Formula & Functional & Excess of the least direct gap over the band gap by DD-r2SCANH [eV] \\
\hline
NaCl-type BaSe & DD-r2SCANH with spin-orbit coupling & 0.21 \\